Calculated properties

Task: estimate the scalar-relativistic PBE0 result for an isolated pair of neutral B and Hf atoms (lowest electronic state found, head-on collision, by centre-of-mass energy) (remark: not checked against measurements; lacks spin-orbit coupling, which matters here).
Answer: minimum approach distance at an energy of 1 eV 1.530 Å, minimum approach distance at an energy of 3 eV 1.438 Å, minimum approach distance at an energy of 10 eV 1.258 Å, minimum approach distance at an energy of 30 eV 1.048 Å, minimum approach distance at an energy of 100 eV 0.817 Å and minimum approach distance at an energy of 300 eV 0.609 Å

Task: estimate the r²SCAN+rVV10//rev-vdW-DF2 result for CH$_2$ adsorbed on (110)-oriented, Al/Ni-terminated NiAl after prior adsorption of 5.3 CH$_3$ per nm² (slab area 0.94 × 10⁻¹⁴ cm² per cell) (remark: the same calculation in rev-vdW-DF2 missed its lab check on clean surfaces).
Answer: formation energy relative to CH$_4$(g) and H$_2$(g) 1.33 eV and change in adsorption energy relative to the clean surface (positive = weaker binding) -0.13 eV

Task: estimate the transition-state theory on optB88-vdW//r²SCAN+rVV10 result for the reaction N-H* + Hf(NMe2)4 → N-Hf(NMe2)3* + HNMe2 (Hf(NMe2)4 = tetrakis(dimethylamido)hafnium) at a full inhibitor layer of butylamine (bound by BuNH2 → C4H11N*; 1.7 per nm²) on amorphous Si3N4 with 4.3 NH2 and 4.3 NH per nm² (1.16 nm² cell, gas at 10 Pa) (remark: not checked against measurements; its edge-sharing tetrahedra may be unusually reactive; one patch of a glass that a learned potential made; the reference layer relaxed to a lower form; the slab has a lower form; with estimated vibrations).
Answer: activation energy for reaction out of the adsorbed state from the Arrhenius equation at 250 °C 0.45 eV, log10[k(250 °C)/s⁻¹] for the adsorbed precursor state reacting 8.7, log10(k_−1/s⁻¹) for the reverse step at 250 °C 7.0 and lg of the reactive collision probability at the surface at 250 °C -2.3

Q: What does RPA+rSE@PBEsol//r²SCAN+rVV10 give for RuCp2 adsorbed on chlorinated monoclinic HfO2(-111), with 2.3 terminal Cl and 6.9 bridging Cl per nm² (undissociated, 0.76 molecules/nm²) (remark: not checked against measurements)?
A: The adsorption energy (negative if bound) is -0.48 eV.

Q: What does r²SCAN with semicore states give for an O atom (bonded to 2 Ga and 1 Zn at 1.85 to 1.89 Å) in a-InGaZnO (In:Ga:Zn = 4:2:3) (undefected host, quenched structure no. 6) (remark: such values missed their lab check; a learned potential made the glass)?
A: The C_Q(¹⁷O) is 4.82 MHz.

Task: estimate the PBE0-D3(BJ)/SMD//B3LYP-D4 result for the aqueous cleavage of the Hf-O bond of Hf(OH)3-OY(OH)2(H2O) (a cluster model of doped or mixed HfO2) by water (hydrolyzed in pure water, 3 more waters included explicitly) (remark: this method missed its lab check; the change with temperature is unreliable; the metal has fewer neighbors than in many solids, so may react far more easily than its film; the metal may hold too few waters; ωB97M-V's barriers on metals are below measured ones; forms with a further bridge, which can be much lower, were left out).
Answer: log10 of the Eyring rate constant per bond (s⁻¹) in pure water at 80 °C 4.5 and log10 of the Eyring rate constant per bond (s⁻¹) in pure water at 160 °C 5.8

Q: What does r²SCAN on r²SCAN+rVV10 geometries give for an O atom (in C4O4W; bonded to C, and to Ru of the surface; one of 2 alike) of the adsorbed product of the step W(CO)5* → W(CO)4* + CO* (earlier: W(CO)6 dissociates at its bond to CO) on adsorbate-free Ru (0001) facet (adsorbate coverage of 0.99 per nm²) (remark: the product may have lower forms)?
A: The ground-state partial charge on O from Bader analysis is -1.14 e, the Bader atomic charge q(O) in the core-hole final state, hole charge counted is -0.76 e, the gain in QTAIM electron population of the adsorbate due to the core hole (exaggerates the charge transfer) is 0.89 and the initial-state ΔBE(O 1s) range across like atoms (max − min) is 0.09 eV.

Q: What does PBEsol give for a 3-atom Au cluster on θ-TaN(0001), with a full layer of NH in the places of the next N (lowest flat-lying form) (remark: an idealized termination)?
A: The minimum Au–Au distance within the cluster is 2.53 Å, the closest contact with a surface H atom is 2.25 Å, the cluster net charge from Bader analysis is -0.65 e, the Σm_Hirshfeld over the cluster atoms (spin only) is 0.0 μB and the adhesion energy from a single-point free-cluster reference at the supported geometry (positive if bound) is 2.28 eV.

Task: estimate the r²SCAN+rVV10//rev-vdW-DF2 result for the H-transfer step from adsorbed NH$_2$ to the Rh(111) surface, NH$_2$* → NH* + H* (remark: not checked against measurements; the slab's lower magnetic state isn't used).
Answer: energy of reaction with all species adsorbed separately -0.34 eV

Task: estimate the r²SCAN + Landauer transport result for Mg at the Σ9 (221)[1$\bar{1}$0] symmetric tilt boundary in face-centred cubic Cu (substituted for Cu, areal solute concentration 1.3 atoms/nm²) (remark: this method missed its lab check on pure metals' clean boundaries; may not be converged).
Answer: solute-induced increase in specific grain boundary resistance -0.009 fΩ m², area-specific resistance 0.240 fΩ m², average reflection probability R 21.5 % and area-normalized Landauer conductance 0.8947 ×10¹⁵ S/m²

Q: What does RPBE//rev-vdW-DF2 give for the reaction SiCl2N(CH3)2* → N(CH3)2* + SiCl2* on Si-terminated tetragonal MoSi2(112) (remark: not checked against measurements)?
A: The energy of reaction with all species adsorbed separately is -0.16 eV.

Q: What does HSE06 give for a Zr$_{\mathrm{Sc}}$ center in C-type Sc$_2$O$_3$ (ground-state configuration in each charge state) (remark: not checked against measurements)?
A: The variation in defect formation energy with Fermi level at the top of the valence band, charge state -1, isotropic volume change of -1.5% is 108 meV, the variation in defect formation energy with Fermi level at the top of the valence band, charge state -1, isotropic volume change of +1.5% is -108 meV, the formation energy relative to the unstrained crystal at -2% biaxial strain in the (001) plane, most stable orientation, defect charge -1, Fermi energy at the valence band edge is 91 meV, the formation energy relative to the unstrained crystal at +2% biaxial strain in the (001) plane, most stable orientation, defect charge -1, Fermi energy at the valence band edge is -253 meV, the E$_{form}$(ε = -1%) − E$_{form}$(ε = 0), uniaxial σ ∥ [110], q = -1, E$_F$ = E$_V$, lowest-energy orientation is -8 meV and the E$_{form}$(ε = +1%) − E$_{form}$(ε = 0), uniaxial σ ∥ [110], q = -1, E$_F$ = E$_V$, lowest-energy orientation is -74 meV.

Task: estimate the ωB97M-V//r²SCAN+rVV10 result for the reaction O-HfCl3* + H2O → O-HfCl2(OH)* + HCl (co-reactant's ligand exchange; following O-H* + HfCl4 → O-HfCl3* + HCl; the grafted Hf is bonded to one O and two OH of the surface) on hydroxylated α-Al2O3(0001), with 15.3 bridging OH per nm² (1.37 nm² cell) (remark: not checked against measurements).
Answer: pre-reaction adsorption energy, negative when bound -0.73 eV, reaction energy from separated reactants to separated products 0.38 eV, reaction energy to the adsorbed product state, referenced to the separated reactants, before desorption -0.09 eV and energy cost of desorbing the gaseous product from the surface 0.47 eV

Q: What does ωB97M-V//ωB97X-D3(BJ) give for gas-phase OH elimination from Te(OH)$_2$⁻ yielding Te(OH)⁻ (remark: not checked against measurements)?
A: The ΔE$_{diss}$(0 K) is 2.03 eV.

Task: estimate the r²SCAN-D4//rev-vdW-DF2 result for solid Ni(C7H14NS2)2 (C7H14NS2 has SMILES CCCCN(CC)C(=S)[S-]) (molecular crystal in the P21/c structure, primitive cell of 2 formula units) (remark: the same calculation in rev-vdW-DF2 missed its lab check on differences between like compounds).
Answer: static sublimation energy without vibrational contributions 176.5 kJ/mol, heat of sublimation at 298 K 173.3 kJ/mol and van der Waals (D4) contribution to the static-lattice sublimation energy 104.3 kJ/mol

Task: estimate the ωB97M-V//ωB97X-D3(BJ) result for cleavage of the Al(CF$_3$)$_2$–CF$_3$ bond in gas-phase Al(CF$_3$)$_3$ (remark: not checked against measurements).
Answer: bond strength (BDE, 0 K) 3.30 eV